First-principles data

Formula, Symmetry, System, Functional, Remark, Result
CH2CH2I adsorbed on Ir(111) already carrying 4.8 I adatoms per square nanometre, -, in-plane cell area 1.03 nm², rev-vdW-DF2, -, net Bader charge on the adsorbate 0.04 e; work function change on adsorption -0.04 eV; highest harmonic wavenumber of the adsorbate 3050 cm-1
β-Si3N4, P63/m, "interstitial Rh, charge -2, spin 1/2, about C3h symmetry", r²SCAN on HSE06 geometries, this charge is never the stable one, net spin on all the N atoms 0.50 electrons; net spin on all the Rh atoms 0.25 electrons; net spin on all the Si atoms 0.25 electrons
Ti(0001) (clean surface), -, "O atom (in C5H7O; bonded to C, and to 3 Ti of the surface) of reacted acetylacetone (enol) (split into C5H7O (on Ti), O (on Ti) and H (on Ti)), surface coverage 0.84 nm⁻²", PBEsol ΔSCF on r²SCAN+rVV10 geometries, "its lab check passed, but had no case like this; other products may be lower", "core-level O 1s binding energy (from the Fermi level, calibrated to one measured line) 531.81 eV"
wurtzite AlN, P63mc, "Ca on Al's site next to Y on Al's site, charge +1, spin 1, about Cs symmetry, nucleus: Al with 4 N at 1.86 to 1.90 Å, 1.9 Å from the atom with the most spin, mean of 2 alike", DD-PBE0 on HSE06 geometries, -, quadrupole coupling eQVzz/h of ²⁷Al 6.61 MHz; net spin on the atom (in its Voronoi cell) -0.004 electrons
amorphous In-Ga-Zn-O (In:Ga:Zn = 2:3:1), -, "O atom (bonded to 2 Ga and 1 Zn; 3.48 Å from the defect) at interstitial H (charge +1; as a hydroxyl; nearest metals Ga at 2.5 Å, In at 2.6 Å, Zn at 2.7 Å, In at 2.8 Å and Ga at 2.8 Å)", LAK on r²SCAN geometries, such values missed their lab check; a learned potential made the glass, quadrupole coupling C_Q of ¹⁷O 5.28 MHz
hydroxylated (001)-oriented monoclinic HfO2 surface with 7.6 × 10¹⁴ bridging OH/cm², -, "band of the antisymmetric Hf-O stretch of O bonded to two Hf and Mo (mixed with the skeletal bend at Mo bonded to Cl and five O; skeletal bend at Hf bonded to seven O; one mode per cell) at the reacting site before the step O-H* + O-MoO2Cl* → (O)2MoO2* + HCl (earlier: MoO2Cl2 binds at O-H and loses Cl as HCl), in-plane cell area of 1.1 nm²", r²SCAN+rVV10, -, mean length of the stretching bonds 2.047 Å; Cartesian force constant between the bond's two atoms (along the bond) 7.8 eV/Å²
Br/Si(100)-(2×1) with Br-Si-Si-Br dimers, -, "etch step (*Si)2(*SiBr)SiBr + H2O(g) → (*Si)2(*SiBr)Si(OH) + HBr(g) (H2O replacing Br), simulation cell of 1.18 nm²", RPBE//r²SCAN+rVV10, r2SCAN+rVV10 missed its lab check on barriers; a higher saddle may lie on the way; the saddle covers only a later part of the step; the saddle may be that of another motion, "activation barrier (from the adsorbed state) 0.77 eV; transition-state energy (relative to the separated reactants) 1.18 eV; overall barrier (largest rise from any state to a later one, desorption included) 1.18 eV"
zinc-blende Ge0.5Si0.5, "F-43m, #216", "rhodium atom occupying a germanium lattice site (Rh_Ge), ordered structure, neutral charge state with 1 unpaired electron, defect concentration 1×10²⁰ cm⁻³", HSE06 (partly with r²SCAN force constants) + T-matrix and Boltzmann transport, "the same calculation in r2SCAN missed its lab check; leaves out scattering by the defect's spin or reorientation; rough, as its electronic state depends on the k-points; the real, disordered material conducts heat much less well", lattice thermal conductivity at 200 K 35.7 W/(m K); lattice thermal conductivity at 400 K 26.3 W/(m K); lattice thermal conductivity at 600 K 21.5 W/(m K)